## tetragonal Rh12Pt2Co (I4/m, tetragonal)
HSE12s results
remark: doubtful: it includes the strain energy of another functional's geometry
ΔE_mix vs. I4/m PtRh4 and I4/m CoRh4: -92.36 meV atom⁻¹